DFT results

r2SCANh run on monoclinic K3B5O8(OH)2 (#5) finished: formation energy = -2.32 eV per atom